Calculated properties

formula; symmetry; system; functional; work function Φ [eV]
trigonal CoNi; P-3m1; (10-11)-oriented surface, 8.2 Å thick; DFT (r2SCAN); 4.4